Compound; Symmetry; Theory; Result
La3Pt8Ga; R3m, No. 160; r²SCAN; states at Fermi level with spin-orbit coupling 0.55 per eV per atom
Sr4Pt; Pm-3m, No. 221; r²SCAN; states at Fermi level with spin-orbit coupling 0.67 per eV per atom
Pd14AuTe; Amm2, No. 38; r²SCAN; states at Fermi level with spin-orbit coupling 1.19 per eV per atom
Bi3Te; Pmm2, No. 25; r²SCAN+rVV10; states at Fermi level with spin-orbit coupling 0.57 per eV per atom
Sc3Ir2Cu; Cmmm, No. 65; r²SCAN; "states at Fermi level with spin-orbit coupling 0.54 per eV per atom; cohesive energy with spin-orbit coupling 5.63 eV/atom"
La2TaPt3Si4; P-4m2, No. 115; r²SCAN; "states at Fermi level with spin-orbit coupling 0.34 per eV per atom; cohesive energy with spin-orbit coupling 5.97 eV/atom"
Pa2CI2; P-3m1, No. 164; r²SCAN+rVV10; states at Fermi level with spin-orbit coupling 0.75 per eV per atom
TaNb2B2; P4/mbm, No. 127; r²SCAN; "states at Fermi level with spin-orbit coupling 0.26 per eV per atom; cohesive energy with spin-orbit coupling 7.25 eV/atom"